Computed values

cubic perovskite strontium titanate by HSE06 -> magnetic moment 0.00 μB/atom
TaPd5Au2 (I4/mmm) by r2SCAN -> magnetic moment 0.00 μB/atom
Be8Cd15HgO24 (P1) by r2SCANh -> magnetic moment 0.00 μB/atom
CdI2-type platinum dioxide by optB86b-vdW -> magnetic moment 0.00 μB/atom
hexagonal rubidium hexafluoromanganate(IV) by r2SCAN+U (remark: the magnetic order is undecided) -> magnetic moment 0.33 μB/atom
Co3Si (P63/mmc) by r2SCAN -> magnetic moment 0.99 μB/atom
Ba2V5O9 (P4/mmm) by PBEsol -> magnetic moment 0.00 μB/atom
Cr2Cs6O7 (P21/c) by HSE06 -> magnetic moment 0.00 μB/atom